{"formula": "chromic fluoride (CrF3)", "sg": "Cmcm", "xc": "r²SCAN+U", "calculated density [g/cm³]": 3.28, "energy relative to the most stable decomposition products [meV per atom]": 11, "expt.": "CrF3 (rhombohedral, R-3c): density 3.8 g/cm³"}
{"formula": "In2AlSb3", "sg": "I-4m2", "xc": "r²SCAN+rVV10", "calculated density [g/cm³]": 5.26, "energy relative to the most stable decomposition products [meV per atom]": 9, "energy of cohesion [eV atom⁻¹]": 3.09}
{"formula": "TaCuSi", "sg": "Pnma", "xc": "r²SCAN", "calculated density [g/cm³]": 10.96, "energy relative to the most stable decomposition products [meV per atom]": 15, "energy of cohesion [eV atom⁻¹]": 5.93, "Fermi-level density of states [per eV per atom]": 0.09}
{"formula": "Ti4GeN3", "sg": "P63/mmc", "xc": "r²SCAN", "calculated density [g/cm³]": 5.73, "energy relative to the most stable decomposition products [meV per atom]": 10, "energy of cohesion [eV atom⁻¹]": 6.24, "Fermi-level density of states [per eV per atom]": 0.45}
{"formula": "L10 MnGa", "sg": "P4/mmm", "xc": "r²SCAN", "calculated density [g/cm³]": 7.31, "energy relative to the most stable decomposition products [meV per atom]": -52, "energy of cohesion [eV atom⁻¹]": 3.27, "Fermi-level density of states [per eV per atom]": 0.33}
{"formula": "Nb2AlB6", "sg": "P6/mmm", "xc": "r²SCAN", "calculated density [g/cm³]": 5.68, "energy relative to the most stable decomposition products [meV per atom]": 42, "energy of cohesion [eV atom⁻¹]": 6.45, "Fermi-level density of states [per eV per atom]": 0.28}
{"formula": "CsSr2LaNi8P8", "sg": "P4/nmm", "xc": "GGA-PBEsol", "calculated density [g/cm³]": 5.70, "energy relative to the most stable decomposition products [meV per atom]": 30, "Fermi-level density of states [per eV per atom]": 0.60}
{"formula": "NaMgPdAgSb2", "sg": "Pmm2", "xc": "r²SCAN+rVV10", "calculated density [g/cm³]": 6.31, "energy relative to the most stable decomposition products [meV per atom]": 110, "energy of cohesion [eV atom⁻¹]": 3.06, "Fermi-level density of states [per eV per atom]": 0.41}
{"formula": "Pb6CdTe7", "sg": "R-3", "xc": "r²SCAN+rVV10", "calculated density [g/cm³]": 8.03, "energy relative to the most stable decomposition products [meV per atom]": 24, "energy of cohesion [eV atom⁻¹]": 3.15}
{"formula": "NaCl-type hafnium(IV) carbide", "xc": "r²SCAN+rVV10", "calculated density [g/cm³]": 12.74, "energy of cohesion [eV atom⁻¹]": 8.32, "Fermi-level density of states [per eV per atom]": 0.116, "expt.": "density 12.7 g/cm³ (cubic), cohesive energy 380 kcal/mol"}
{"formula": "CaRuSi3", "sg": "I4mm", "xc": "r²SCAN", "calculated density [g/cm³]": 4.37, "energy of cohesion [eV atom⁻¹]": 4.97, "Fermi-level density of states [per eV per atom]": 0.386}
{"formula": "CrMnSi4", "sg": "P6222", "xc": "r²SCAN", "calculated density [g/cm³]": 5.23, "energy relative to the most stable decomposition products [meV per atom]": 86, "energy of cohesion [eV atom⁻¹]": 4.40, "Fermi-level density of states [per eV per atom]": 0.20}
{"formula": "NaC6", "sg": "Pmmm", "xc": "r²SCAN", "calculated density [g/cm³]": 2.12, "energy relative to the most stable decomposition products [meV per atom]": 32, "energy of cohesion [eV atom⁻¹]": 6.65, "Fermi-level density of states [per eV per atom]": 0.25}
{"formula": "LuBeScHfO6", "sg": "P21", "xc": "r²SCAN", "calculated density [g/cm³]": 7.29, "energy relative to the most stable decomposition products [meV per atom]": 207, "energy of cohesion [eV atom⁻¹]": 7.03}
{"formula": "CaCoO3", "sg": "Pnma", "xc": "r²SCAN", "calculated density [g/cm³]": 4.88, "energy relative to the most stable decomposition products [meV per atom]": 75}
{"formula": "CaHgO2", "sg": "R-3m", "xc": "r²SCAN", "calculated density [g/cm³]": 6.56, "energy of cohesion [eV atom⁻¹]": 3.98}
{"formula": "AgCuZnAlSe4", "sg": "P3m1", "xc": "r²SCAN+rVV10", "calculated density [g/cm³]": 5.25, "energy relative to the most stable decomposition products [meV per atom]": 188, "energy of cohesion [eV atom⁻¹]": 3.36, "Fermi-level density of states [per eV per atom]": 0.22}
{"formula": "Cu2Be11Te12", "sg": "P3m1", "xc": "r²SCAN", "calculated density [g/cm³]": 5.24, "energy relative to the most stable decomposition products [meV per atom]": 56, "energy of cohesion [eV atom⁻¹]": 3.43, "Fermi-level density of states [per eV per atom]": 0.06}
{"formula": "Pb2PoTe", "sg": "P4/mmm", "xc": "r²SCAN+rVV10", "calculated density [g/cm³]": 8.85, "energy relative to the most stable decomposition products [meV per atom]": 4, "energy of cohesion [eV atom⁻¹]": 3.20}
{"formula": "CoMn3N4", "sg": "Pm-3m", "xc": "r²SCAN", "calculated density [g/cm³]": 6.61, "energy relative to the most stable decomposition products [meV per atom]": 65, "energy of cohesion [eV atom⁻¹]": 4.57, "Fermi-level density of states [per eV per atom]": 0.31}
{"formula": "CsGeSe2", "sg": "C2/m", "xc": "r²SCAN+rVV10", "calculated density [g/cm³]": 4.29, "energy relative to the most stable decomposition products [meV per atom]": 45, "energy of cohesion [eV atom⁻¹]": 3.40}
{"formula": "W2Mo2C3", "sg": "P63/mmc", "xc": "GGA-PBEsol", "calculated density [g/cm³]": 12.71, "energy relative to the most stable decomposition products [meV per atom]": 95, "Fermi-level density of states [per eV per atom]": 0.33}
{"formula": "CaAlZr6N8", "sg": "P3m1", "xc": "GGA-PBEsol", "calculated density [g/cm³]": 6.29, "energy relative to the most stable decomposition products [meV per atom]": 43, "Fermi-level density of states [per eV per atom]": 0.22}
{"formula": "(NO)(CO2)(BF4)", "sg": "P21/m", "xc": "r²SCAN+rVV10", "calculated density [g/cm³]": 2.11, "energy relative to the most stable decomposition products [meV per atom]": 27, "energy of cohesion [eV atom⁻¹]": 4.89}
{"formula": "Ni2MnSeS2", "sg": "P63/mmc", "xc": "r²SCAN", "calculated density [g/cm³]": 5.55, "energy relative to the most stable decomposition products [meV per atom]": 35, "energy of cohesion [eV atom⁻¹]": 4.11}
{"formula": "Mo4TcSiB2", "sg": "I4/mcm", "xc": "LDA", "calculated density [g/cm³]": 9.18, "energy relative to the most stable decomposition products [meV per atom]": 39, "Fermi-level density of states [per eV per atom]": 0.69}
{"formula": "RhBO3", "sg": "R-3c", "xc": "r²SCAN", "calculated density [g/cm³]": 5.96, "energy relative to the most stable decomposition products [meV per atom]": -39, "energy of cohesion [eV atom⁻¹]": 5.79}
{"formula": "tetragonal spinel Cu2GeO4", "xc": "r²SCAN+U", "calculated density [g/cm³]": 5.88, "energy relative to the most stable decomposition products [meV per atom]": 16}
{"formula": "BPON2", "sg": "Cc", "xc": "r²SCAN", "calculated density [g/cm³]": 3.32, "energy relative to the most stable decomposition products [meV per atom]": 129, "energy of cohesion [eV atom⁻¹]": 5.60}
{"formula": "GaSi2P", "sg": "R3m", "xc": "r²SCAN", "calculated density [g/cm³]": 3.22, "energy relative to the most stable decomposition products [meV per atom]": 28, "energy of cohesion [eV atom⁻¹]": 4.12}
{"formula": "Zr8Re", "sg": "R-3", "xc": "r²SCAN", "calculated density [g/cm³]": 7.61, "energy relative to the most stable decomposition products [meV per atom]": 14, "energy of cohesion [eV atom⁻¹]": 5.96, "Fermi-level density of states [per eV per atom]": 1.20}
{"formula": "NbVTe2Cl6O2F8", "sg": "Pm", "xc": "r²SCAN+rVV10", "calculated density [g/cm³]": 3.64, "energy relative to the most stable decomposition products [meV per atom]": 28, "energy of cohesion [eV atom⁻¹]": 3.97}